First-principles data

[MS2] tetragonal CoNiCu2 (P4mm, no. 99): magnetic moment = 0.5 μB/atom
[PBE+U] rhombohedral Cs2Co3HfF12 (R-3m, no. 166): magnetic moment = 0.2 μB/atom
[r²SCAN] monoclinic Ag2Cr9O19 (C2/m, no. 12): magnetic moment = 0.6 μB/atom
[GGA-PBEsol] monoclinic CuMn2BiSe4 (Cm, no. 8), uniaxial strain ∥ [010]: -1%: magnetic moment = 0.0 μB/atom
[GGA-PBEsol] MnFeNi2 (P4/mmm), -3% biaxial strain in the (001) plane: magnetic moment = 0.0 μB/atom
[WC] FePtPd2 (Fm-3m), at 6 GPa: magnetic moment = 0.9 μB/atom
[GGA-PBEsol] orthorhombic CoPtNi (Imm2, no. 44), uniaxial strain ∥ [100]: +0.75%: magnetic moment = 0.9 μB/atom
[r²SCAN] tetragonal HfCoNiSi2 (P42/mmc, no. 131): magnetic moment = 0.2 μB/atom
[r²SCAN] Sr2TiRuO6 (P4/mmm), at 2 GPa (remark: doubtful): magnetic moment = 0.2 μB/atom
[PBE+U] Mn3Pd4O6F6 (I-43m): magnetic moment = 0.4 μB/atom
[r²SCAN] Ba3Cr2SnO9 (P63mc): magnetic moment = 0.3 μB/atom
[LDA] monoclinic CuCo2CrO4 (C2/m, no. 12), (001) plane strained biaxially by +0.5%: magnetic moment = 0.5 μB/atom